First-principles data

* Mn-Pd-Au compound MnPdAu₂ in P4/mmm: DFT (r2SCAN) average partial charge on manganese by Bader partitioning 1.05 e, average partial charge on palladium by Bader partitioning -0.19 e, average partial charge on gold by Bader partitioning -0.43 e
* CF₅MnO₃Sr₂ in P2₁/c: r2SCAN+U formation energy from the elements -3.08 eV per atom
* La-Pt-Sn compound LaPt₂Sn₂ in P2₁/m: DFT (r2SCAN) Fermi-level density of states 0.49 per eV per atom
* magnesium cobalt chloride (MgCo₂Cl₆) in C2/m: r2SCAN+U+rVV10 effective hole mass parallel to b 2.9 m_e, effective hole mass parallel to a 5.6 m_e, m_h* (⊥ ab plane) 19 m_e
* Ti-Ir-Pd compound TiIr₂Pd in P4/mmm: DFT (r2SCAN) avg. Bader vol. (Ti) 8.6 Å3, avg. Bader vol. (Ir) 17.2 Å3, avg. Bader vol. (Pd) 14.5 Å3
* LaBi3Mn4O12 in Pm: hybrid DFT (HSE06) calculated minimum direct band gap 1.65 eV, calculated band gap with SOC 1.60 eV
* Zr-Ni-In compound Zr₃Ni₈In in R3m: DFT (r2SCAN) formation energy from the elements -0.41 eV per atom
* Rh-Ir-Pt compound Rh₄IrPt₃ in C2/m: DFT (r2SCAN) Re(ε) at 633 nm -31, imaginary part of the relative permittivity at 633 nm 28
* Ca8SbAs5 in I-4: r2SCAN+rVV10 (remark: metallic, and in good metals electrons carry most of the heat) B/G 2.11, longitudinal sound velocity 4.60 km s⁻¹, sound velocity v_T (shear mode) 2.48 km s⁻¹, v_m 2.77 km s⁻¹, Θ_D 279 K, lower limit of lattice thermal conductivity 0.61 W m-1 K-1
* La-Au-Zn compound LaAu₂Zn₃ in P6/mmm: DFT (r2SCAN) ε″ (interband, 0.5 eV) 78, ε″ (interband, 0.75 eV) 52, ε″ (interband, 1 eV) 33, ε″ (interband, 1.25 eV) 24, ε″ (interband, 1.5 eV) 21, ε″ (interband, 2 eV) 14
* ZrCu4Ag in F-43m: DFT (r2SCAN) abs. cross section per particle volume (small sphere in water, 400–700 nm) 16 μm²/μm³, abs. cross section per particle volume (small sphere in water, 700–1350 nm) 4.3 μm²/μm³
* Sc₆SiTe₂ in Pnma: DFT (r2SCAN) per-atom electron population of the occupied Sc(3d) states 1.9, band center ε_3d − E_F of occupied Sc states -1.43 eV, per-atom electron population of the occupied Si(3p) states 3.5, band center ε_3p − E_F of occupied Si states -2.45 eV, per-atom electron population of the occupied Te(5s) states 1.7, band center ε_5s − E_F of occupied Te states -12.56 eV